{"formula": "4H-SiC", "case": "Cr on the Si site (Cr_{Si}), 4H polytype, charge +1, spin 1/2, on the hexagonal site of Si, about C1 symmetry, nucleus: Cr with 4 C at 1.89 to 1.90 Å, part of the defect and with the most spin", "xc": "DD-PBE0 on HSE06 geometries", "Voronoi spin population of the atom [electrons]": 1.159}
{"formula": "Si", "case": "Nb in an interstitial position (Nb_{i}), charge +1, spin 1, about C3v symmetry, nucleus: Si with 4 Si at 2.35 to 2.44 Å and 1 Nb at 2.75 Å, 2.75 Å from the atom with the most spin, mean of 3 alike", "xc": "DD-PBE0 on HSE06 geometries", "remark": "sensitive to the k-mesh", "Voronoi spin population of the atom [electrons]": 0.114}
{"formula": "monoclinic HfO2", "sg": "P21/c", "case": "La on the Hf site (La_{Hf}), charge +1, spin 1, about C1 symmetry, nucleus: La with 7 O at 2.31 to 2.42 Å, part of the defect, 2.34 Å from the atom with the most spin", "xc": "HSE", "remark": "a lower, rearranged state exists", "Voronoi spin population of the atom [electrons]": 0.038, "s contribution to the site's PAW-sphere spin magnetisation [electrons]": 0.005, "PAW-sphere p spin population of the atom [electrons]": 0.026, "integrated d spin density inside the atomic PAW sphere [electrons]": 0.003, "f-orbital spin population in the atom's PAW sphere [electrons]": 0.005}
{"formula": "β-Si3N4", "case": "vacancy–P complex (Vac_{N}–P_{Si}), charge -3, spin 1/2, on the N site with 3 Si at a mean 1.74 Å, about Cs symmetry, nucleus: Si with 3 N at 1.75 to 1.77 Å and 1 P at 2.16 Å, 2.16 Å from the atom with the most spin, mean of 2 alike", "xc": "PBEsol on HSE06 geometries", "remark": "its atoms moved far from the named sites", "Voronoi spin population of the atom [electrons]": 0.048}